PBEsol+DMFT run on Ag7Cr [Fm-3m], V_{Ag}⁰ (next to 12 Ag), 32-site supercell finished: maximum long-time d-shell magnetic moment in the paramagnetic phase = 4.631 μ_B, instantaneous d-shell moment (maximum over sites) = 4.673 μ_B